First-principles data

Pb (Fm-3m) was studied in PBEsol, where its K_0 equals 48 GPa. In experiments on it, the bulk modulus is 43.4 GPa (fcc, adiabatic).
Within HSE06, a 2D sheet of Sc2Te3 (ε = +2% along the shortest lattice translation, zero transverse strain) is found to have a conduction band minimum below the vacuum level of 4.44 eV.